Task: estimate the HSE06 ΔSCF on r2SCAN+rVV10 geometries result for a surface Hf atom (bonded to 7 O, and to Cl of the adsorbate; 1.8 Å below the adsorbate-free surface's top heavy atom) beside intact adsorbed ZrCl4 on hydroxyl-covered monoclinic HfO₂(1̄11) with OH densities of 2.3 nm⁻² (terminal) and 2.3 nm⁻² (bridging) (surface coverage 0.76 nm⁻²) (remark: its lab check passed, but had no case like this; at best metastable, as a reacted form is lower; a bond of the surface opens; less sure for a transition metal in a compound).
Answer: core-level Hf 4f7/2 binding-energy shift (relative to the substrate's own line) 0.15 eV